At the MACE-MPA-0+D3(BJ) (machine-learned potential) level, KYS2 in R-3m shows a c44 of 31.08 GPa, a Voigt-Reuss-Hill Poisson ratio ν_VRH of 0.232, a polycrystalline longitudinal sound velocity of 5.226 km s⁻¹, a transverse sound velocity v_t of the polycrystalline aggregate of 3.086 km s⁻¹ and a θ_D from the mean sound velocity of 347.2 K.